Formula	Space group	Case	Functional	Remark	Result
Ti2Be2CN2	R-3m, rhombohedral	-	r2SCAN+rVV10	-	theoretical density 4.37 g/cm³; cohesive energy 6.26 eV/atom; N(E_F) 0.248 per eV per atom
BaPbLaFeO6	P1	-	HSE06 hybrid DFT	-	magnetization M 0.00 μ_B/atom
Ba2AuN	P63/mmc	-	HSE06 hybrid DFT	-	calculated E_g 1.15 eV
Tm2Pt4CdIn	P4/mmm, tetragonal	-	GGA-PBE	4f moments left out	magnetization M 0.00 μ_B/atom
NaGdHg2O4	C2/c, monoclinic	-	r2SCAN meta-GGA	-	average volume per atom 16.6 Å³ per atom
LiFeRuO4	Imma	-	r2SCAN meta-GGA	-	maximum local magnetic moment 3.51 μB; net magnetization 0.48 T; energy by which FM order is favored over the best competing order 19 meV per magnetic atom
Co3CdN	Pm-3m, cubic	double counting: fixed, kelvin: 600	PBEsol+DMFT at 600 K with a fixed double counting	-	magnetic-ion character at the poorer band edge in DMFT, set to 0 if gapless or if a wide band determines the gap 0.0 %
MnZr2Cl6	P-3m1	-	r2SCAN+U	-	formation energy -1.82 eV/atom
Ca2PF	Pmmn	-	r2SCAN meta-GGA	or more	maximum eigenvalue of the hole effective-mass tensor 50 m_e
CdFeMo2O8	I-4, tetragonal	-	r2SCAN+U	-	energy by which FM order is favored over the best competing order -2 meV per magnetic atom
CrFe4Si3	Im-3m, cubic	-	GGA-PBE	-	formation energy -0.39 eV/atom
VTcCl5F	P1, triclinic	-	r2SCAN+U	-	average volume per atom 23.6 Å³ per atom